Calculated properties

Compound & Space group & System & Functional & Calculated bandgap energy [eV] \\
\hline
barium titanium ruthenium oxide (BaTiRuO$_6$) & P$\bar{3}$1c & - & PBEsol+DMFT & 0.00 \\
lanthanum aluminum silicide (La$_2$AlSi) & Amm2 & biaxial ε$_∥$ = -1.5%, (010) plane & PBEsol & 0.00 \\
Ga$_2$Si$_2$S$_7$ & C2/m & - & evGW0@r2SCAN & 2.57 \\
intermetallic PtCu$_6$Al & P$\bar{6}$m2 & with the lattice vectors of PtCu$_6$In & r2SCAN-L & 0.00 \\